cubic yttria (Ia-3), N-on-O substitution neighboring H at an interstitial site, charge 0, atom: Y with 5 O at 2.26 to 2.30 Å, 1 N at 2.31 Å and 1 H at 2.35 Å, 2.3 Å from the defect by PBEsol ΔSCF on r2SCAN geometries (remark: such values missed their lab check, which had only other elements) → ΔE_B(Y 3d) relative to the same site in the perfect lattice -0.26 eV, Y 3d BE shift referenced to the mean over Y sites in the pristine host -0.28 eV